DFT results

| Compound | Space group | System | Functional | Remark | Result |
|---|---|---|---|---|---|
| InAl3As4 | P-43m | interstitial W, an ordered alloy | DD-RSH-CAM | a lower state may be missing; a charge may not be stable; this method missed its lab check | highest stable charge 3 e |
| BiSbTe$_3$ | P2/m | substitutional Au on the Sb site, chemically ordered alloy | r²SCAN+rVV10 with HSE06 band edges | a further charge may be stable; this method missed its lab check | highest stable charge -1 e; lowest stable charge -2 e |
| MgZnO$_2$ | Pmc2$_1$ | substitutional Mn on the Zn site, chemically ordered alloy | r²SCAN with HSE06 band edges | this method missed its lab check | highest stable charge 2 e; lowest stable charge 0.00 e |